Calculated properties

- As1 Ga3 Sb2 [Cc], Cc ordered phase: DFT (PBEsol) energy relative to the Imm2 order -2.058 meV/atom